Computed values

- 8H-Ba2CrTaO6: r²SCAN phonon mean free path at 50% cumulative lattice thermal conductivity at 300 K (BTE, r2SCAN) 56.9 nm, four-phonon contribution to the total scattering rate of heat-carrying phonons at 300 K (BTE, r2SCAN) 4.9 %
- Ag2GaBS4 (I-4): Boltzmann equation in r2SCAN+rVV10 coherence fraction κ_C/(κ_P + κ_C) at 300 K from r2SCAN BTE calculations 15.88 %, anisotropy factor κ_lat(max)/κ_lat(min) at T = 300 K from the BTE with the r2SCAN meta-GGA 1.41, smallest principal value of the lattice thermal conductivity tensor at 300 K from the Boltzmann transport equation with r²SCAN 0.72 W/m-K, mean phonon Γ/ω at 300 K (r2SCAN BTE) 3.68 %, BTE-calculated mean phonon thermal conductivity κ_ph at 300 K using the r²SCAN functional 0.92 W/m-K
- Se1 Zn1 (P6222, no. 180): strained cells' levels (r2SCAN, without spin-orbit coupling) conduction-band deformation potential 7.4 eV
- Ge1 In1 Se3 (P-31m, no. 162): Boltzmann equation in r2SCAN+rVV10 coherence fraction κ_C/(κ_P + κ_C) at 300 K from r2SCAN BTE calculations 3.68 %, anisotropy factor κ_lat(max)/κ_lat(min) at T = 300 K from the BTE with the r2SCAN meta-GGA 3.52, smallest principal value of the lattice thermal conductivity tensor at 300 K from the Boltzmann transport equation with r²SCAN 1.29 W/m-K, mean phonon Γ/ω at 300 K (r2SCAN BTE) 1.91 %, BTE-calculated mean phonon thermal conductivity κ_ph at 300 K using the r²SCAN functional 3.45 W/m-K, average lattice thermal conductivity at 300 K for a grain size of 20 nm (r2SCAN+rVV10) 1.226 W/m-K
- (131)-oriented As3 Ga1 O6 surface (Cmc21, no. 36): r²SCAN surface energy γ 0.07 J/m^2
- CsAu3Ga2 (Pnma), (210) surface: r²SCAN vacuum work function 2.94 eV
- Li1 P1 S4 Zn1 (I-4, no. 82): r2SCAN's bands fitted to HSE06's (with spin-orbit coupling) band gap used in the calculation (HSE06 with spin-orbit coupling) 3.80 eV
- Cu7Zn9 (Pm-3m): r2SCAN, from the optical spectrum Drude plasma energy ħω_p 9.28 eV
- Mg1 O5 Ti2 (Cmcm, no. 63): a learned potential, Reuss's bound at 300 K, on a structure that the potential relaxed and DFT didn't Reuss-averaged bulk modulus B_R at 300 K (ML potential) 172.8 GPa; vs lab value: bulk modulus = 165 GPa (karrooite, pseudobrookite type, ordered cations, isothermal, K' fixed at 4, high-pressure X-ray diffraction)
- 2H-LiNbSe2: r2SCAN+rVV10 phonon thermal conductivity κ_ph in the direction where it is highest, from the Boltzmann equation with r2SCAN at 300 K 13.51 W/m-K
- Ca4 Se3 (R-3m, no. 166): r2SCAN+rVV10 plasma energy along the a direction 1.23 eV, ħω_p,b 1.23 eV, ω_p,c 0.59 eV, plasma frequency maximized over polarization directions 1.23 eV
- ThRh2In2 (Cmc21): r²SCAN ratio of the second-largest to the largest principal plasma energy 0.75, solar-weighted absorptance of a planar surface 38 %, light transmittance τ_v of a layer of thickness 10 nm under daylight illumination 23 %, localized surface plasmon resonance quality factor −ε_1/ε_2 at 633 nm 0.23, reflectance at 633 nm 58 %, reflectance contrast between polarisations at 633 nm 7 points
- monoclinic NaNiO2: HSE highest zone-centre vibrational wavenumber from HSE06, excluding the LO shift 638 cm⁻¹, IR intensity of the strongest mode (HSE06) 998 km/mol per formula unit, volume-normalized sum of all IR mode intensities calculated with HSE06 48.16 km/mol per Å³, HSE06 intensity of the strongest IR band as a share of the total IR intensity 53 %, wavenumber of the most intense infrared band calculated with HSE06 558 cm⁻¹
- rhombohedral Bi2Te3: HSE computed lowest direct bandgap 1.06 eV; vs lab value: smallest direct gap = 0.18 eV
- Hf3 N4 Sc2 (C2/m, no. 12): r²SCAN volume 12.8 Å^3/atom
- hexagonal VB2: r2SCAN, from the optical spectrum Drude plasma energy ħω_p 6.16 eV
- (102)-oriented Ba1 Nd2 O5 Zn1 surface (I4/mcm, no. 140): r²SCAN surface energy γ 1.12 J/m^2
- (100)-oriented F5 Te1 Tl1 surface (Pnma, no. 62): r2SCAN+rVV10 surface energy γ 0.19 J/m^2
- Ge1 Zr2 (I4/mcm, no. 140): GGA-PBEsol bulk modulus K 130 GPa
- TiSb12O20 (I23): r²SCAN energy of the next band above the CBM at the same k-point, relative to the CBM 0.00 eV, minimum splitting between the top two valence bands near the VBM 0.00 eV, lowest hole effective mass in any crystal direction 1.68 mₑ, effective hole mass m_h* along the direction of largest mass 1.68 mₑ, energy separation between the VBM and the opposite-spin valence band edge 0.00 eV, splitting between the top two valence bands at the VBM 0.00 eV
- O4 Ti2 V1 (P4122, no. 91): r2SCAN+U volume 11.3 Å^3/atom
- MgTi2N3 (Immm), spin-orbit: if heavy: r²SCAN minimum over directions of the phonon-limited resistivity ρ at 300 K (r2SCAN, with SOC correction if any) 22.83 μΩ-cm, ratio of worst-direction to best-direction resistivity in r2SCAN, after any SOC correction 1.57, Ziman resistivity ρ_e-ph at T = 77 K (r²SCAN plus SOC correction, if any) 1.41 μΩ-cm, temperature coefficient of the phonon-limited resistivity at 300 K 0.473 % per K, τ_Drude (300 K, r2SCAN, SOC-corrected where applicable) 8.9 fs, plasma energy ħω_p calculated with r2SCAN, including any SOC shift 4.57 eV
- Hf2 N2 O1 (P1, no. 1): HSE static ε_r 23.2
- kesterite Cu2ZnSiS4 (I-4): r2SCAN+rVV10 theoretical density 4.09 g/cc, formation energy with respect to competing phases -19 meV/atom, E_coh 4.07 eV atom⁻¹; vs lab value: Cu2ZnSiS4 (orthorhombic, Pmn21): density = 3.94 g/cm³